First-principles data

Sc2GaPO7 (Cm); GGA-PBE (remark: doubtful: it includes the strain energy of another functional's geometry); mixing energy relative to Ga₃PO₇ and Sc₃PO₇ in the R3m structure: 4.474 meV per atom